Calculated properties

O interstitial near the SiO2/4H-SiC(11-20) interface, depth 7.4 Å in 4H-SiC (interface 2), coordination 1C+1Si for q = 0, 4Si for q = -2
functional: HSE06 hybrid DFT
remark: one site in one model; this method missed its lab check; includes rebonding
total mass-weighted displacement, 0/-2: 10.6 amu^½ Å

gaseous SnH(OH)2, name: hydridodihydroxotin
functional: binary-encounter-Bethe (BEB) theory on G0W0 levels//ωB97X-D3(BJ)
remark: not checked against measurements
peak position of the electron-impact ionization cross section: 76 eV

α-quartz SiO2(10-10) with 7.6 vicinal silanols per nm², after adsorbing 4.6 HF per nm², removal of one surface atom as H2O(g), simulation cell with a 1.31 nm² cross-section parallel to the surface
functional: r²SCAN+rVV10
remark: not checked against measurements; an upper bound
energy cost of removal at the easiest site found, with any ligands abstracted from the surface: 0.48 eV

reaction Al(N(CH3)2)2(acac)* → Al(N(CH3)2)(acac)* + N(CH3)2* on Al-terminated Ni2Al3(10-11), acac: acetylacetonate
functional: rev-vdW-DF2
remark: this method missed its lab check
barrier height from the adsorbed reactant to the transition state: 0.52 eV
saddle-point energy with respect to the gaseous reactant: -3.03 eV